First-principles data

Within PET-OMat-S (machine-learned potential), orthorhombic TiAlAs [Fdd2, No. 43] is found to have a K0 of 109 GPa.

Within PBE, triclinic In4AsPO10 [P1, No. 1] is found to have a K0 of 77 GPa.

Within SevenNet-l3i5 (machine-learned potential), orthorhombic Nb3AsP2 [Imm2, No. 44] is found to have a K0 of 174 GPa.

CdZnGeO4 [Pmma] was studied in PBEsol, where its K0 equals 157 GPa.

Within MACE-MPA-0 (machine-learned potential), hexagonal Pd6Si2Ge [P-6, No. 174] is found to have a K0 of 161 GPa.

Within PET-OMat-S (machine-learned potential), monoclinic FeNiSi2 [P21, No. 4] is found to have a K0 of 206 GPa.

Within EAM (force field), monoclinic Fe3CoPt5Ni3 [P2/m, No. 10] is found to have a K0 of 201 GPa.

Within SevenNet-l3i5+D3(BJ) (machine-learned potential), monoclinic SnGe2O6 [C2, No. 5] is found to have a K0 of 32 GPa.

Within PET-OMat-S (machine-learned potential), Pt4SiGe3 [Pm] is found to have a K0 of 149 GPa.

trigonal In3Ga5N8 [P3m1, No. 156] was studied in PET-OMat-S (machine-learned potential), where its K0 equals 143 GPa.

BaPbTiSnO6 [Imm2] was studied in PBE, where its K0 equals 56 GPa.

orthorhombic LiLaSnP2 [Pmmm, No. 47] was studied in PBEsol, where its K0 equals 66 GPa.

Within PET-MAD-S 1.6 (machine-learned potential), monoclinic NbMoGe2Si2 [Pm, No. 6] is found to have a K0 of 161 GPa.

Within PET-MAD-S 1.6 (machine-learned potential), cubic perovskite barium titanate is found to have a K0 of 169 GPa. As measured, BaTiO3 (Pm-3m) has a bulk modulus of 200 GPa (cubic perovskite).

Within PET-OMat-S (machine-learned potential), WMo3 [Cmme] is found to have a K0 of 258 GPa.

Hf4Zr2Ni3Pt3Ge6 [Pmm2] was studied in PET-OMat-S (machine-learned potential), where its K0 equals 139 GPa.

Within SevenNet-0+D3(BJ) (machine-learned potential), rhombohedral ScGa2AlO6 [R3, No. 146] is found to have a K0 of 202 GPa.

Within PET-OMat-S (machine-learned potential), monoclinic Be2Zn4Te2SSe3 [Cm, No. 8] is found to have a K0 of 55 GPa.

Within r2SCAN, cubic HfSc3N4 [Pm-3m, No. 221] is found to have a K0 of 234 GPa.

Within SevenNet-l3i5 (machine-learned potential), Gd8O8SeS3 [P-3m1] is found to have a K0 of 106 GPa.

cubic Hg4TeSe3 [P-43m, No. 215] was studied in PET-OMAD-S (machine-learned potential), where its K0 equals 47 GPa.

orthorhombic VWN2 [Imm2, No. 44] was studied in SevenNet-0 (machine-learned potential), where its K0 equals 324 GPa.

In3PbAl8 [P-3m1] was studied in MACE-MPA-0 (machine-learned potential) (remark: doubtful: it relaxed to a cell whose proportions differ from the given one's by over 8%), where its K0 equals 51 GPa.

ZrTi3Re8 [P3m1] was studied in PBEsol, where its K0 equals 275 GPa.